zinc-blende CdTe in No. 216 / DFT-r2SCAN / high-frequency dielectric constant ε$_{∞}$ (r2SCAN): 7.47 [measured: electronic permittivity 7.3 (single crystal, 293 K, polished on cloth, infrared reflectivity)]
Bi$_{2}$SrZn in No. 139 / DFT-PBEsol / G: 19 GPa / tensile modulus: 48 GPa
CoFe$_{14}$Tc in No. 65 / DFT-r2SCAN / average vacancy-set energy: 1.42 eV
Ba$_{3}$O$_{9}$Sb$_{2}$Sr in No. 2, (102) surface / DFT-r2SCAN / surface formation energy: 1.0 J m-2